AgLiF2 (P4/mmm)
functional: r2SCAN
ρ_calc: 4.865 g/cm3
average nearest-neighbor distance: 2.348 Å
mean separation ⟨d⟩ between lithium and its 6 closest neighbors: 2.354 Å
mean separation ⟨d⟩ between silver and its 6 closest neighbors: 2.354 Å

Pt4Pd2Fe2V (Cm)
functional: r2SCAN
remark: doubtful
ρ_calc: 14.85 g/cm3
average nearest-neighbor distance: 2.628 Å
unit cell dimension a: 11.37 Å
b: 3.889 Å
cell length c: 8.146 Å
∠(a, c) of the conventional cell: 134.1 °

W3Ta3SiGe2 (P-6)
functional: r2SCAN
ρ_calc: 14.81 g/cm3
average nearest-neighbor distance: 2.573 Å
unit cell dimension a: 7.006 Å
cell length c: 3.343 Å
mean separation ⟨d⟩ between silicon and its 6 closest neighbors: 2.620 Å
mean separation ⟨d⟩ between germanium and its 6 closest neighbors: 2.600 Å

In4GaAs3N2 (C2/m)
functional: r2SCAN
ρ_calc: 6.997 g/cm3
average nearest-neighbor distance: 2.346 Å
unit cell dimension a: 11.36 Å
b: 5.312 Å
cell length c: 8.261 Å
∠(a, c) of the conventional cell: 131.9 °

Zn2MoTiZr2 (Cmmm)
functional: r2SCAN
ρ_calc: 7.232 g/cm3
average nearest-neighbor distance: 2.737 Å
unit cell dimension a: 4.576 Å
b: 13.57 Å
cell length c: 3.380 Å
mean separation ⟨d⟩ between titanium and its 14 closest neighbors: 2.973 Å

Sc2Te5S (Cm)
functional: r2SCAN+D3(BJ)
ρ_calc: 5.878 g/cm3
average nearest-neighbor distance: 2.833 Å
unit cell dimension a: 8.499 Å
b: 8.251 Å
cell length c: 12.41 Å
∠(a, c) of the conventional cell: 99.21 °

InRh2Mg (Cmcm)
functional: r2SCAN
ρ_calc: 9.162 g/cm3
average nearest-neighbor distance: 2.694 Å
unit cell dimension a: 6.280 Å
b: 8.908 Å
cell length c: 4.470 Å
mean separation ⟨d⟩ between rhodium and its 12 closest neighbors: 2.862 Å

Ga4Ti3Hf9N2 (I4mm)
functional: r2SCAN
ρ_calc: 10.98 g/cm3
average nearest-neighbor distance: 2.492 Å
unit cell dimension a: 6.184 Å
cell length c: 16.27 Å
mean nearest-neighbour (NN) separation for titanium: 2.116 Å
mean nearest-neighbour (NN) separation for hafnium: 2.489 Å

Ru4Sb3AsS4 (P1)
functional: HSE06
ρ_calc: 7.645 g/cm3
average nearest-neighbor distance: 2.380 Å
unit cell dimension a: 6.095 Å
b: 6.100 Å
cell length c: 6.168 Å
mean separation ⟨d⟩ between arsenic and its 4 closest neighbors: 2.435 Å

CuZnAg8La10 (I4/mmm)
functional: r2SCAN
ρ_calc: 7.247 g/cm3
average nearest-neighbor distance: 3.271 Å
unit cell dimension a: 5.364 Å
cell length c: 37.93 Å
mean separation ⟨d⟩ between copper and its 8 closest neighbors: 3.210 Å
mean separation ⟨d⟩ between zinc and its 8 closest neighbors: 3.210 Å

Ir12VSc3 (Im-3m)
functional: r2SCAN
ρ_calc: 17.43 g/cm3
average nearest-neighbor distance: 2.709 Å
unit cell dimension a: 7.801 Å
mean separation ⟨d⟩ between vanadium and its 12 closest neighbors: 2.697 Å
mean separation ⟨d⟩ between scandium and its 12 closest neighbors: 2.779 Å

Zn8HgCdS2Te8 (Cm)
functional: r2SCAN
ρ_calc: 5.704 g/cm3
average nearest-neighbor distance: 2.575 Å
unit cell dimension a: 35.26 Å
b: 4.290 Å
cell length c: 7.414 Å
∠(a, c) of the conventional cell: 94.11 °